- monoclinic hafnium oxide (P2_1/c), B(i) center, total magnetic moment 0 μB for q = +1 and 1 μB for q = 0: HSE06 (remark: one charge is never the lowest (negative U)) mass-weighted atomic displacement between the relaxed +1 and 0 charge states 2.55 amu^½ Å, ΔR_max between charge states +1 and 0 0.22 Å
- 4H-silicon carbide (P6_3mc), Cl(C) center, C(h) site, total magnetization 1 μ_B (q = +2) and 0 μ_B (q = +1): HSE06 (remark: the spin is unsure) mass-weighted atomic displacement between the relaxed +2 and +1 charge states 0.91 amu^½ Å, ΔR_max between charge states +2 and +1 0.12 Å